Computed values

Calculations on the (110) surface of K3TaTe4 (space group I-43m) with r2SCAN+rVV10 yield a surface energy of 0.3 J/m2.

Calculations on ordered Ba0.75Sr0.25O (space group Pm-3m, cubic) with hybrid DFT (HSE06) yield a computed band gap of 3.5 eV.